DFT results

formula & symmetry & functional & energy of formation [eV/atom] & measured \\
\hline
monoclinic Ni$_{3}$Sn$_{4}$ & C2/m & DFT (r2SCAN) & -0.17 & formation enthalpy = -168 kJ/mol (298 K) \\
monoclinic Sr$_{3}$Mo$_{2}$O$_{7}$ & C2/c & r2SCAN+U & -2.72 & - \\
monoclinic GeSiSe$_{3}$ & C2/m & r2SCAN+D4 & -0.34 & - \\
orthorhombic Hf$_{4}$CoN$_{2}$ & Cmcm & DFT (r2SCAN) & -1.27 & - \\
monoclinic La$_{2}$CoAg & P2$_{1}$/m & r2SCAN+rVV10 & -0.08 & - \\
orthorhombic CuGeON & Pmc2$_{1}$ & hybrid DFT (HSE06) & -0.60 & - \\
monoclinic MnFeGe$_{2}$ & P2$_{1}$ & DFT (r2SCAN) & 0.02 & - \\
monoclinic ZnAlAsSe & Cc & r2SCAN+rVV10 & -0.69 & - \\
rhombohedral In$_{6}$WO$_{12}$ & R-3 & r2SCANh & -1.94 & - \\
CaAs2O6 & P-31m & DFT (r2SCAN) & -1.94 & - \\
monoclinic TlTbCl$_{4}$ & C2/c & r2SCAN+rVV10 & -2.17 & - \\
orthorhombic bismuth metasilicate & Cmc2$_{1}$ & DFT (r2SCAN) & -1.98 & - \\
tetragonal Zr$_{2}$Hg & I4/mmm & DFT (r2SCAN) & -0.20 & - \\
monoclinic NiMnV$_{4}$O$_{12}$ & C2 & r2SCAN+U & -2.22 & - \\
LiNbO3-type MgTiO3 & R3c & hybrid DFT (HSE06) & -3.07 & MgTiO3 (geikielite, rhombohedral, R-3): formation enthalpy = -1573 kJ/mol (298 K) \\
CeCu2Zn3 & P6/mmm, no. 191 & DFT (r2SCAN) & -0.29 & - \\
monoclinic Pr$_{2}$AgAu & P2$_{1}$/m & DFT (r2SCAN) & -0.57 & - \\
tetragonal MnPdO$_{4}$ & I4$_{1}$md & DFT (r2SCAN) & -1.20 & - \\
Zn3In2Te6 & R3 & r2SCAN+U & -0.51 & - \\
MgHg7O8 & P3m1 & hybrid DFT (HSE06) & -0.43 & - \\
ZB indium phosphide & - & B3LYP & -0.39 & formation enthalpy = -85 kJ/mol (cubic) \\
HgZnPb2Sb4 & I-4 & r2SCAN+rVV10 & 0.07 & - \\
orthorhombic MgHg$_{2}$O$_{3}$ & Cmc2$_{1}$ & r2SCANh & -1.09 & - \\
hexagonal CsDyS$_{2}$ & P6$_{3}$/mmc & r2SCAN+rVV10 & -2.18 & - \\